PBEsol on HSE06 geometries predicts that boron-site carbon in c-BN (charge 0, spin 1/2, about C3v symmetry, nucleus: B with 4 N at 1.55 to 1.56 Å, 2.35 Å from the atom with the most spin, mean of 3 alike) (remark: this charge is never the stable one) has a ¹¹B isotropic HFCC of 15.2 MHz, a b(¹¹B) (A∥ = a + 2b) of 0.91 MHz, a ¹¹B quadrupolar coupling constant C_Q of 0.27 MHz and a net spin within the atom's Voronoi cell of 0.020 electrons.